Computed values

- MgSbSe2Br in C2/m, (100) surface, 13.0 Å film: HISS+SOC E_vac − E_CBM 4.22 eV
- BaScAgS2Se in Cmcm, (110) surface, 3.8 Å film: r2SCAN meta-GGA E_vac − E_CBM 3.30 eV
- monoclinic Pb2HgS3(0 1 0) surface in C2/m, thickness t = 14.8 Å: DFT-LDA E_vac − E_CBM 4.64 eV
- rhombohedral CdS(11-20) surface in R3m, thickness t = 10.3 Å: DFT-LDA E_vac − E_CBM 4.69 eV; vs observed: CdS (P63mc): electron affinity = 4.5 eV (approximate value)
- Sn2SSe3 in P-1, sheet, 1 layer: HSE06+D3 E_vac − E_CBM 5.03 eV
- monoclinic In5GaTeSe5 in Cm, 2D slab, 1L: SCAN (remark: doubtful) E_vac − E_CBM 4.24 eV
- Cs2AgAuCl2Br4 in I4/mmm, (100) surface, 11.3 Å film: r2SCAN meta-GGA E_vac − E_CBM 5.31 eV
- ilmenite-type ZnSnO3 in R-3, (0001) surface, 18.7 Å film: GGA-PBEsol E_vac − E_CBM 5.25 eV
- CsAgTeCl6 in P312, (11-20) surface, 6.9 Å film: DFT-LDA E_vac − E_CBM 4.70 eV
- monoclinic AgMnBr3(0 1 0) surface in C2/m, thickness t = 12.2 Å: GGA-PBEsol E_vac − E_CBM 4.58 eV
- B1 PbTe(1 1 0) surface, thickness t = 9.1 Å: r2SCAN meta-GGA E_vac − E_CBM 3.72 eV; vs observed: PbTe (Fm-3m): electron affinity = 4.6 eV
- tetragonal ordered Ge0.2Si0.8(1 0 1) surface in I4_1/amd, hydrogen-terminated film, 11.5 Å thick: GGA-PBEsol E_vac − E_CBM 3.73 eV
- orthorhombic BeCd2O3(1 1 0) surface in Cmc2_1, thickness t = 15.0 Å: HSE12 E_vac − E_CBM 4.21 eV
- rhombohedral SrCdAsI in R-3m, 2D slab, 2L: r2SCAN meta-GGA E_vac − E_CBM 4.63 eV
- BiSb2GaTe6 in P1, sheet, 2 layers: HSE06 hybrid DFT (remark: doubtful: this k-mesh is coarse for a metal) E_vac − E_CBM 4.47 eV
- wurtsalt ZnZrN2(11-20) surface, thickness t = 8.2 Å: HSE06 hybrid DFT E_vac − E_CBM 1.65 eV
- CsLiCdTe2 in I-4m2, (100) surface, 11.5 Å film: r2SCAN meta-GGA E_vac − E_CBM 2.78 eV
- trigonal Mg2Al2S2Se3 in P-3m1, 2D slab, 2L: r2SCAN+rVV10 E_vac − E_CBM 3.01 eV
- ScOCl, Te substituting for Cl (Te(Cl)) in a sheet, 1 in every 8 substituted: r2SCAN meta-GGA (remark: doubtful) E_vac − E_CBM 5.81 eV
- Sr2Sn, (001) film, about 10 Å thick, with Ba for the outermost Sr: r2SCAN meta-GGA E_vac − E_CBM 1.90 eV
- monoclinic Ba2CaB2S6(1 0 0) surface in C2/m, thickness t = 5.0 Å: PBEsol+D3 E_vac − E_CBM 1.77 eV
- tetragonal TaAsO5(1 0 0) surface in P4/n, thickness t = 6.6 Å: r2SCAN+D3(BJ) E_vac − E_CBM 5.31 eV
- tetragonal RbCaSb(1 0 0) surface in P4/nmm, thickness t = 10.7 Å: HSE06 hybrid DFT E_vac − E_CBM 2.03 eV
- TlOCl, 2D slab: GGA-PBEsol E_vac − E_CBM 6.32 eV